Calculations on carbon at an interstitial site (Cᵢ) in Si (charge +1, spin 1/2, about C2v symmetry, nucleus: Si with 4 Si at 2.34 to 2.36 Å, 3.29 Å from the atom with the most spin, mean of 4 alike) with r2SCAN on HSE06 geometries (remark: the isotropic part lacks core polarization) yield a Fermi-contact hyperfine coupling a for silicon-29 of -28.1 MHz and a ²⁹Si anisotropic hyperfine parameter b (with A∥ = a + 2b) of -4.99 MHz.